DFT results

r²SCAN+rVV10 run on ZnYAsO [P4/nmm, no. 129] finished: largest eigenvalue of κ_lat (r2SCAN, phonon BTE, T = 300 K) = 7.03 W/m·K
DFT-r2SCAN run on SnLi2Se3 [Cc, no. 9] finished: largest eigenvalue of κ_lat (r2SCAN, phonon BTE, T = 300 K) = 4.02 W/m·K
DFT-r2SCAN run on Dy2TeS2 [Immm, no. 71] finished: largest eigenvalue of κ_lat (r2SCAN, phonon BTE, T = 300 K) = 5.71 W/m·K
DFT-r2SCAN run on chalcopyrite BeSnAs2 [I-42d] finished: largest eigenvalue of κ_lat (r2SCAN, phonon BTE, T = 300 K) = 26.68 W/m·K
DFT-r2SCAN run on Zr2N2Se [P63/mmc] finished: largest eigenvalue of κ_lat (r2SCAN, phonon BTE, T = 300 K) = 21.30 W/m·K
r²SCAN+rVV10 run on 2H-tin disulfide [P-3m1, no. 164] finished: largest eigenvalue of κ_lat (r2SCAN, phonon BTE, T = 300 K) = 16.15 W/m·K
r²SCAN+rVV10 run on InSbSe4 [P2/m, no. 10], temperature: 300 (remark: without scattering by electrons) finished: largest eigenvalue of κ_lat (r2SCAN, phonon BTE, T = 300 K) = 6.81 W/m·K, average LTC at room temperature excluding isotope scattering, from r2SCAN Boltzmann transport calculations = 4.58 W/m·K, lattice thermal conductivity along the a axis at room temperature from the Boltzmann transport equation with r2SCAN = 5.73 W/m·K, BTE-calculated b-direction phonon thermal conductivity κph at room temperature in r2SCAN = 6.81 W/m·K, κL along c at room temperature (r2SCAN-BTE) = 1.09 W/m·K
DFT-r2SCAN run on Nb2CaO4 [Pbcm, no. 57] finished: largest eigenvalue of κ_lat (r2SCAN, phonon BTE, T = 300 K) = 34.63 W/m·K
DFT-r2SCAN run on BiInO3 [Pna21] finished: largest eigenvalue of κ_lat (r2SCAN, phonon BTE, T = 300 K) = 3.36 W/m·K
r²SCAN+rVV10 run on chalcopyrite CdSiSb2 finished: largest eigenvalue of κ_lat (r2SCAN, phonon BTE, T = 300 K) = 6.10 W/m·K
r²SCAN+rVV10 run on Bi2Sr2Te5 [P-3m1, no. 164] finished: largest eigenvalue of κ_lat (r2SCAN, phonon BTE, T = 300 K) = 2.15 W/m·K
r²SCAN+rVV10 run on In4Sb2S9 [P-3c1] finished: largest eigenvalue of κ_lat (r2SCAN, phonon BTE, T = 300 K) = 1.61 W/m·K
r²SCAN+rVV10 run on InSmBa2Se5 [Cmc2_1, no. 36] finished: largest eigenvalue of κ_lat (r2SCAN, phonon BTE, T = 300 K) = 2.97 W/m·K
DFT-r2SCAN run on MgZn3O4 [Pmn21], temperature: 300 finished: largest eigenvalue of κ_lat (r2SCAN, phonon BTE, T = 300 K) = 30.55 W/m·K, average LTC at room temperature excluding isotope scattering, from r2SCAN Boltzmann transport calculations = 29.93 W/m·K, proportion of heat-carrying phonon scattering due to four-phonon interactions in an r2SCAN BTE calculation at room temperature = 8.0 %, phonon mean-free-path at a normalised accumulated thermal conductivity of 0.5 at room temperature (Peierls–Boltzmann equation, r²SCAN) = 136.1 nm, lattice thermal conductivity along the a axis at room temperature from the Boltzmann transport equation with r2SCAN = 26.82 W/m·K, BTE-calculated b-direction phonon thermal conductivity κph at room temperature in r2SCAN = 26.52 W/m·K
DFT-r2SCAN run on BeZn3S4 [R3m, no. 160] finished: largest eigenvalue of κ_lat (r2SCAN, phonon BTE, T = 300 K) = 19.32 W/m·K
r²SCAN+rVV10 run on In5AgSe8 [P-42m, no. 111] finished: largest eigenvalue of κ_lat (r2SCAN, phonon BTE, T = 300 K) = 2.34 W/m·K
DFT-r2SCAN run on Ga2AlN3 [Cmc21], temperature: 300, grain: 20 finished: largest eigenvalue of κ_lat (r2SCAN, phonon BTE, T = 300 K) = 124.67 W/m·K, average LTC at room temperature excluding isotope scattering, from r2SCAN Boltzmann transport calculations = 126.66 W/m·K, proportion of heat-carrying phonon scattering due to four-phonon interactions in an r2SCAN BTE calculation at room temperature = 2.5 %, phonon mean-free-path at a normalised accumulated thermal conductivity of 0.5 at room temperature (Peierls–Boltzmann equation, r²SCAN) = 659.1 nm, lattice thermal conductivity along the a axis at room temperature from the Boltzmann transport equation with r2SCAN = 112.79 W/m·K, BTE-calculated b-direction phonon thermal conductivity κph at room temperature in r2SCAN = 121.09 W/m·K
r²SCAN+rVV10 run on magnesium tetraphosphide [P2_1/c, no. 14] finished: largest eigenvalue of κ_lat (r2SCAN, phonon BTE, T = 300 K) = 10.16 W/m·K
DFT-r2SCAN run on Ga5Sc3O12 [Pm, no. 6], temperature: 300 finished: largest eigenvalue of κ_lat (r2SCAN, phonon BTE, T = 300 K) = 18.91 W/m·K, average LTC at room temperature excluding isotope scattering, from r2SCAN Boltzmann transport calculations = 12.54 W/m·K, proportion of heat-carrying phonon scattering due to four-phonon interactions in an r2SCAN BTE calculation at room temperature = 5.9 %, phonon mean-free-path at a normalised accumulated thermal conductivity of 0.5 at room temperature (Peierls–Boltzmann equation, r²SCAN) = 55.7 nm, lattice thermal conductivity along the a axis at room temperature from the Boltzmann transport equation with r2SCAN = 7.96 W/m·K, BTE-calculated b-direction phonon thermal conductivity κph at room temperature in r2SCAN = 18.91 W/m·K
DFT-r2SCAN run on potassium cyanamide [C2/m, no. 12] finished: largest eigenvalue of κ_lat (r2SCAN, phonon BTE, T = 300 K) = 3.10 W/m·K
DFT-r2SCAN run on Sn7SiO16 [Immm, no. 71] finished: largest eigenvalue of κ_lat (r2SCAN, phonon BTE, T = 300 K) = 17.97 W/m·K
DFT-r2SCAN run on Na4Sc3InSi8O24 [P2] finished: largest eigenvalue of κ_lat (r2SCAN, phonon BTE, T = 300 K) = 5.76 W/m·K
r²SCAN+rVV10 run on GaCuTeS [Cc, no. 9] finished: largest eigenvalue of κ_lat (r2SCAN, phonon BTE, T = 300 K) = 9.90 W/m·K
DFT-r2SCAN run on Al2GaInO6 [C2/c, no. 15] finished: largest eigenvalue of κ_lat (r2SCAN, phonon BTE, T = 300 K) = 7.68 W/m·K